Computed values

- AgCuBi2O2S2 [P-4m2]: r²SCAN+D3(BJ) hole effective mass (harmonic mean over directions) 0.604 m₀, median ħω of optical transitions 4.642 eV
- SnW2O8 [P-3m1]: LDA+U hole effective mass (harmonic mean over directions) 2.843 m₀
- tantalum pentoxide (Ta2O5) [P-1], lattice fixed to that of V2O5: LMBJ (remark: doubtful) hole effective mass (harmonic mean over directions) 2.362 m₀
- silane (SiH4) [I-43m]: r²SCAN+D3(BJ) (remark: doubtful) hole effective mass (harmonic mean over directions) 1.335 m₀
- Na2TiWN4 [I-4]: r2SCAN meta-GGA (remark: doubtful) hole effective mass (harmonic mean over directions) 1.599 m₀
- SrPbSe2 [P4/mmm]: r2SCAN meta-GGA hole effective mass (harmonic mean over directions) 0.165 m₀
- GdSbO4 [I41/a]: HSE12 (remark: doubtful) hole effective mass (harmonic mean over directions) 1.275 m₀
- wurtzite GaAs [P63mc], -3% biaxial strain in the (11-20) plane: DFT-LDA hole effective mass (harmonic mean over directions) 0.119 m₀, E(ε) − E(0) 20.16 meV per atom, direction-averaged in-plane stress σip (positive for tension) -4.836 GPa; vs observed: unstrained GaAs (F-43m): hole mass = 0.45 m_e (300 K)
- C2HgN2Te2 [C2/m]: DFT-LDA hole effective mass (harmonic mean over directions) 0.829 m₀
- aluminum arsenate (AlAsO4) [C2221], -3% biaxial strain parallel to (001), zero out-of-plane strain: r2SCAN meta-GGA hole effective mass (harmonic mean over directions) 2.514 m₀, E(ε) − E(0) 4.911 meV per atom, direction-averaged in-plane stress σip (positive for tension) -1.434 GPa
- Ca4N2BrI [R-3m]: r2SCAN meta-GGA hole effective mass (harmonic mean over directions) 0.854 m₀, VRH shear modulus G 38.38 GPa, E_VRH 94.34 GPa, elastic stiffness c11 124.3 GPa, elastic stiffness c12 36.59 GPa
- AlScGe2O7 [C2]: MS1 hole effective mass (harmonic mean over directions) 3.555 m₀
- TeO3 [R-3c], -0.8% uniaxial strain along [0001]: SG4 hole effective mass (harmonic mean over directions) 2.667 m₀, E(ε) − E(0) 0.447 meV per atom, tension-positive uniaxial stress -1.480 GPa
- Ca3NbN3 [Cmcm]: TASK (remark: doubtful) hole effective mass (harmonic mean over directions) 0.539 m₀
- C3BrN [P21/m]: SCAN+rVV10 hole effective mass (harmonic mean over directions) 1.669 m₀
- Ca2TeF2 [P-3m1], -1.5% biaxial strain in the (11-20) plane: DFT (PBEsol) (remark: doubtful) hole effective mass (harmonic mean over directions) 0.575 m₀
- Ba2MgS3 [P-3m1]: TASK hole effective mass (harmonic mean over directions) 0.660 m₀
- elpasolite Cs2LiLaI6: r2SCAN meta-GGA (remark: doubtful) hole effective mass (harmonic mean over directions) 1.033 m₀
- Ag2CdSiSe3Te [Cm], at 0.5 GPa: r²SCAN-L hole effective mass (harmonic mean over directions) 0.913 m₀
- GeIBr2 [C2/m], 3 GPa: MGGAC hole effective mass (harmonic mean over directions) 1.666 m₀
- Rb6GaBAs4 [C2]: vdW-DF-C09 (remark: doubtful) hole effective mass (harmonic mean over directions) 2.564 m₀
- CsRbNaAs [P63mc], at 4 GPa: HSE06 hybrid DFT (remark: doubtful: two programs disagree under PBEsol) hole effective mass (harmonic mean over directions) 1.347 m₀
- Y4SiO8 [C2/m], 6 GPa: DFT (PBEsol) (remark: doubtful) hole effective mass (harmonic mean over directions) 3.323 m₀
- K2SiAsP [Ima2]: r2SCAN meta-GGA hole effective mass (harmonic mean over directions) 0.931 m₀